DFT results

* HfSnS4 in No. 11: HSE12 theoretical direct band gap 2.711 eV
* (100)-oriented CdHg2S3 surface in No. 119, 6.2 Å thick film: GW (G0W0 from r²SCAN) theoretical direct band gap 2.575 eV
* MgCdZnTe3 in Imm2, (010) surface, 6.7 Å film: DFT-HSE06 theoretical direct band gap 2.573 eV
* (001)-oriented NaHF2 surface in No. 58, 5.2 Å thick film: SCAN+rVV10 theoretical direct band gap 7.213 eV
* (11-20)-oriented K5LiSb2 surface in No. 166, 11.9 Å thick film: DFT-r2SCAN theoretical direct band gap 0.664 eV
* YScSb2, (001)-oriented film, ~8 Å slab cut parallel to {110} of the cubic parent structure, with P occupying the outermost Sb sites: DFT-r2SCAN theoretical direct band gap 0.736 eV
* Sc2In2GaN5 in C2/m: AM05 theoretical direct band gap 1.499 eV
* Hf3Zr2S5Se5 in Cm, sheet, 1 layer: r²SCAN+rVV10 theoretical direct band gap 1.045 eV